Formula; Space group; Case; Theory; Remark; Result
Fe2CoNi(001) slab; Cmcm, orthorhombic; 8.1 Å thick; r2SCAN; -; "density of states within about 0.2 eV of the Fermi level 0.452 states/eV per atom; spin polarisation near the Fermi level -55.77 %; largest spin moment on one atom 3.115 μB"
Bi; -; (11-20) film, about 9 Å thick; PBE; -; work function 3.97 eV
trirutile Ta2VO6; -; vanadium-site iron, 1 of 4 replaced; PBEsol; not the ground state; "lattice constant a 4.770 Å; lattice constant c 8.982 Å; mean distance from the doped site to its 6 nearest neighbours 2.100 Å; change in volume per atom 0.161 %"
barium aluminum tantalate; P4/mmm, tetragonal; neutral vacancy on the oxygen sublattice (next to 1 Al and 1 Ta), 40 atoms per supercell; PBE; -; "mean outward shift of the defect site's first shell of neighbours 0.188 Å; largest shift of a host atom 0.189 Å"